First-principles data

ThCu<sub>2</sub>Rb<sub>2</sub>Te<sub>4</sub> (C2/m, monoclinic) / r²SCAN + SOC / magnitude of the valence-band spin splitting: 0.00 meV / valence-band spin-splitting coefficient α: 0.00 eV Å / conduction-band spin splitting: 0.00 meV / spin-splitting parameter α of the conduction band: 0.00 eV Å
Ba7Cl2F12 (P-6) / r²SCAN + SOC / magnitude of the valence-band spin splitting: 0.00 meV / conduction-band spin splitting: 0.00 meV
MgBa<sub>2</sub>AsP (Cmc2<sub>1</sub>, orthorhombic) / r²SCAN + SOC / magnitude of the valence-band spin splitting: 0.00 meV / valence-band spin-splitting coefficient α: 0.18 eV Å / conduction-band spin splitting: 0.00 meV
Au<sub>2</sub>Sr<sub>6</sub>N<sub>3</sub>Cl (P-3m1, trigonal) / r²SCAN + SOC / magnitude of the valence-band spin splitting: 0.00 meV / valence-band spin-splitting coefficient α: 0.00 eV Å / conduction-band spin splitting: 0.00 meV / spin-splitting parameter α of the conduction band: 0.00 eV Å
Rb<sub>2</sub>IF<sub>5</sub> (P-1, triclinic) / r²SCAN + SOC / magnitude of the valence-band spin splitting: 0.00 meV / valence-band spin-splitting coefficient α: 0.00 eV Å / conduction-band spin splitting: 0.00 meV / spin-splitting parameter α of the conduction band: 0.00 eV Å
TiZnSb<sub>2</sub>O<sub>6</sub> (P1, triclinic) / r²SCAN + SOC / magnitude of the valence-band spin splitting: 9 meV / conduction-band spin splitting: 0.00 meV / spin-splitting parameter α of the conduction band: 0.09 eV Å
La<sub>3</sub>N<sub>2</sub>Br<sub>3</sub> (Cmcm, orthorhombic) / r²SCAN + SOC / magnitude of the valence-band spin splitting: 0.00 meV / valence-band spin-splitting coefficient α: 0.00 eV Å / conduction-band spin splitting: 0.00 meV / spin-splitting parameter α of the conduction band: 0.00 eV Å
Li<sub>6</sub>I<sub>5</sub>Br (C2/m, monoclinic) / r²SCAN + SOC / magnitude of the valence-band spin splitting: 0.00 meV / valence-band spin-splitting coefficient α: 0.00 eV Å / conduction-band spin splitting: 0.00 meV / spin-splitting parameter α of the conduction band: 0.00 eV Å